Calculated properties

## 6-layer stack of InSe in AbbA BccB CaaC AbbA BccB CaaC stacking, sites lettered from the bottom, anions in capitals
HSE06 on r2SCAN+rVV10 geometries results
remark: not checked against measurements; rough at this method's coarser settings
V_2 − V_1 (mean electrostatic potential at each layer's atoms, layers numbered from the bottom): 13.9 mV
V_3 − V_2 (mean electrostatic potential at each layer's atoms, layers numbered from the bottom): 1.7 mV
V_4 − V_3 (mean electrostatic potential at each layer's atoms, layers numbered from the bottom): 0.9 mV
V_5 − V_4 (mean electrostatic potential at each layer's atoms, layers numbered from the bottom): 0.3 mV
V_6 − V_5 (mean electrostatic potential at each layer's atoms, layers numbered from the bottom): -12.5 mV

## 3-layer stack of MoSi2N4 in AbBcBbA CaAbAaC AbBcBbA stacking, sites lettered from the bottom, anions in capitals
r2SCAN+rVV10 results
remark: not checked against measurements
V_2 − V_1 (mean electrostatic potential at each layer's atoms, layers numbered from the bottom): -122.3 mV
interlayer electron transfer from layer 1 up to layer 2: 2.64 ×10¹² cm⁻²
V_3 − V_2 (mean electrostatic potential at each layer's atoms, layers numbered from the bottom): 122.3 mV
interlayer electron transfer from layer 2 up to layer 3: -2.64 ×10¹² cm⁻²

## 4-layer stack of BN in Ab Ba Ac Ca stacking, sites lettered from the bottom, anions in capitals
r2SCAN+rVV10 results
remark: not checked against measurements
V_2 − V_1 (mean electrostatic potential at each layer's atoms, layers numbered from the bottom): 26.5 mV
interlayer electron transfer from layer 1 up to layer 2: -0.15 ×10¹² cm⁻²
V_3 − V_2 (mean electrostatic potential at each layer's atoms, layers numbered from the bottom): 119.7 mV
interlayer electron transfer from layer 2 up to layer 3: -3.22 ×10¹² cm⁻²
V_4 − V_3 (mean electrostatic potential at each layer's atoms, layers numbered from the bottom): -22.0 mV
interlayer electron transfer from layer 3 up to layer 4: 0.17 ×10¹² cm⁻²

## 5-layer stack of WSe2 in AbA BcB CaC AbA BaB stacking, sites lettered from the bottom, anions in capitals
rev-vdW-DF2 with spin-orbit coupling results
remark: not checked against measurements
V_2 − V_1 (mean electrostatic potential at each layer's atoms, layers numbered from the bottom): -42.3 mV
V_3 − V_2 (mean electrostatic potential at each layer's atoms, layers numbered from the bottom): -52.9 mV
V_4 − V_3 (mean electrostatic potential at each layer's atoms, layers numbered from the bottom): -52.4 mV
V_5 − V_4 (mean electrostatic potential at each layer's atoms, layers numbered from the bottom): -10.7 mV

## a 4-layer stack of MoS2 in AbA CaC AbA BcB stacking, sites lettered from the bottom, anions in capitals
rev-vdW-DF2 with spin-orbit coupling results
remark: not checked against measurements
V_2 − V_1 (mean electrostatic potential at each layer's atoms, layers numbered from the bottom): 70.0 mV
V_3 − V_2 (mean electrostatic potential at each layer's atoms, layers numbered from the bottom): -61.8 mV
V_4 − V_3 (mean electrostatic potential at each layer's atoms, layers numbered from the bottom): -71.2 mV

## 7-layer stack of H-MoTe2 in AbA BcB CaC AbA BcB CaC AbA stacking, sites lettered from the bottom, anions in capitals
LDA results
remark: not checked against measurements
V_2 − V_1 (mean electrostatic potential at each layer's atoms, layers numbered from the bottom): -54.8 mV
V_3 − V_2 (mean electrostatic potential at each layer's atoms, layers numbered from the bottom): -69.8 mV
V_4 − V_3 (mean electrostatic potential at each layer's atoms, layers numbered from the bottom): -69.6 mV
V_5 − V_4 (mean electrostatic potential at each layer's atoms, layers numbered from the bottom): -69.5 mV
V_6 − V_5 (mean electrostatic potential at each layer's atoms, layers numbered from the bottom): -69.5 mV
V_7 − V_6 (mean electrostatic potential at each layer's atoms, layers numbered from the bottom): -79.8 mV

## a 3-layer stack of α-In2Se3 (fourfold side down) in AbBcA BcCaB CaAbC stacking, sites lettered from the bottom, anions in capitals
rev-vdW-DF2 with spin-orbit coupling results
remark: not checked against measurements; rough, as the gap is nearly or fully closed
V_2 − V_1 (mean electrostatic potential at each layer's atoms, layers numbered from the bottom): -641.1 mV
V_3 − V_2 (mean electrostatic potential at each layer's atoms, layers numbered from the bottom): -603.7 mV

## 3-layer stack of GaS in AbbA CaaC AbbA stacking, sites lettered from the bottom, anions in capitals
rev-vdW-DF2 with spin-orbit coupling results
remark: not checked against measurements
V_2 − V_1 (mean electrostatic potential at each layer's atoms, layers numbered from the bottom): 22.6 mV
V_3 − V_2 (mean electrostatic potential at each layer's atoms, layers numbered from the bottom): -22.6 mV